SnTl$_4$Se$_2$S$_2$ in P-1, No. 2 | hybrid DFT (HSE06) | calculated bandgap 1.78 eV
In$_2$Y in P6$_3$/mmc, No. 194 | DFT (r2SCAN) | total magnetic moment per atom 0.00 μB/atom